At the HSE06 hybrid DFT level, KO$_{6}$Pb$_{2}$Ru in #14 shows a density of states within about 0.4 eV of the Fermi energy of 0.138 states/eV per atom, a spin polarization ratio near the Fermi energy of -33.13 % and a maximum site-projected spin moment of 1.487 μB. At the r2SCAN meta-GGA level, a (100) slab of AcAsOZn in #129 (film thickness 4.1 Å) shows a surface energy γ of 0.83 J/m^2. At the HISS level, a neutral missing F atom (VF) (site 3 of 3) in Ruddlesden-Popper Cu$_{2}$F$_{7}$K$_{3}$ (24-atom supercell) shows a total spin moment per cell of 3 μB and a maximum site-projected spin moment of 0.741 μB. According to DFT (PBEsol), a (110) slab of Au$_{4}$RhSc$_{5}$ in #123 (film thickness 7.0 Å) has a workfunction of 3.65 eV. According to HISS, HgLiTe$_{2}$Tl in #12 has a calculated minimum direct energy gap of 1.506 eV and a reciprocal of the direction-averaged inverse hole effective mass of 0.405 m0. According to mBEEF, a (010) film of CrPt5 (about 12 Å thick) has a density of states within about 0.2 eV of the Fermi energy of 1.130 states/eV per atom, a spin polarization ratio near the Fermi energy of 38.77 % and a maximum site-projected spin moment of 3.017 μB. At the HSE06 hybrid DFT level, As$_{4}$Ca$_{3}$In$_{2}$ in #12 shows a mean atomic volume of 28.2 Å³/atom. At the DFT (PBEsol) level, a neutral Mg vacancy in MgAg2AsS4 in I-4 (32-atom cell, from the pure elements) shows a defect formation energy of 2.51 eV. At the HSE06 hybrid DFT level, CdSTe$_{2}$Zn$_{2}$ in #21 shows a mean atomic volume of 24.9 Å³/atom. According to PET-OMat-S (machine-learned potential), the (001) surface of VF3 in Pnma (7.8 Å film) has a surface energy γ of 0.75 J/m^2. At the EV93 level, beta-tridymite silica in #194 shows an electron effective mass m* of 0.61 m0. In the lab, SiO2 (amorphous) shows an electron mass of 0.5 m_e (film, tunnelling effective mass, thermally grown thin oxide, Fowler-Nordheim tunnelling). According to HSE06 hybrid DFT, Al$_{4}$BaPt$_{4}$ in #87 (remark: doubtful: it includes the strain energy of another functional's geometry) has a heat of formation of -1.08 eV/atom. According to r2SCAN+rVV10, Sc on the La site (ScLa) in F$_{5}$LaMn in #15 (substituted fraction x = 1/4) (remark: not the ground state) has a total spin moment per cell of 20 μB and a maximum site-projected spin moment of 4.394 μB. At the HSE06 hybrid DFT level, Te substituting for Se in rock-salt MgSe in Fm-3m (1 in 27) (remark: doubtful: it includes the strain energy of another functional's geometry) shows an energy of substitution of 1.15 eV. According to optB88-vdW, PdS$_{6}$Ti$_{2}$ in #2 (remark: doubtful: it includes the strain energy of another functional's geometry) has a heat of formation of -1.09 eV/atom. According to HSE06 hybrid DFT, a (11$\bar{2}$0) slab of As$_{3}$Ga$_{4}$InN$_{2}$ in #160 (film thickness 5.6 Å) (remark: doubtful: the cell's symmetry or starting geometry may have kept it from a lower structure) has an E$_{vac}$ − E$_{CBM}$ of 4.19 eV.